When a Ta atom occupying a Hf lattice site in HfZrO₄ [Pc] (polar orthorhombic phase, Hf and Zr in alternate (001) planes, charge 0, spin 1/2, about C1 symmetry, nucleus: Hf with 7 O at 2.03 to 2.27 Å, 3.77 Å from the atom with the most spin) is calculated with PBEsol on HSE06 geometries, the net spin on the atom (in its Voronoi cell) is 0.008 electrons.
We ran HSE on a F atom occupying a N lattice site next to a Mn atom occupying a Ga lattice site in GaN (charge +1, spin 5/2, about Cs symmetry, nucleus: Ga with 4 N at 1.92 to 1.96 Å, 3.08 Å from the atom with the most spin, mean of 2 alike) and found that its net spin on the atom (in its Voronoi cell) is 0.008 electrons, its net s spin on the atom (in its PAW sphere) is 0.002 electrons, its net p spin on the atom (in its PAW sphere) is 0.002 electrons and its net d spin on the atom (in its PAW sphere) is 0.002 electrons.